DFT results

H4PtSr in Immm, orthorhombic | r2SCAN meta-GGA | K_0: 42 GPa